First-principles data

Within r2SCAN+D3(BJ), Ga substituting for Al (next to 9 Al and 5 Ru) in Ru2Al3 in I4/mmm (1 in 27) is found to have an energy of substitution of 0.60 eV.
Within r²SCAN, Si substituting for Ga (site 2 of 2) in In3Ga2Al3N8 in P3m1 (1 in 6) is found to have an energy of substitution of -0.22 eV.
Within PBEsol, a substitutional Mn dopant (Mn_Ag) in silver (1 of 27 replaced) (remark: doubtful: it includes the strain energy of another functional's geometry) is found to have an energy of substitution of 0.73 eV.
Ta on the Ti site (Ta_Ti) in titanium nitride (1 of 16 replaced) was studied in PBEsol (remark: doubtful: it includes the strain energy of another functional's geometry), where its energy of substitution equals 1.56 eV.
Within PBE+D3(BJ), In on the Mg site (In_Mg) in ordered Mg0.5Zn0.5Cl2 in C2/m (at +1.6% equibiaxial strain parallel to the (100) plane ({0001} in the hexagonal setting), 1 of every 6 replaced) is found to have an energy of substitution of 3.56 eV.
Within PBE, Al on the Pb site (Al_Pb) in Pb2HfTiO6 in P4mm (1 of 8 replaced) is found to have an energy of substitution of -0.78 eV.
Within PET-OMAD-S (machine-learned potential), S on the Se site (S_Se) in CdI2-type platinum diselenide (1 of 18 replaced) (remark: doubtful: it includes the strain energy of another functional's geometry) is found to have an energy of substitution of 0.02 eV.
Within LAK, O on the N site (O_N) (next to 6 Zr) in ordered Hf0.25Zr0.75N in Pm-3m (1 of 32 replaced) (remark: doubtful: it includes the strain energy of another functional's geometry) is found to have an energy of substitution of -1.68 eV.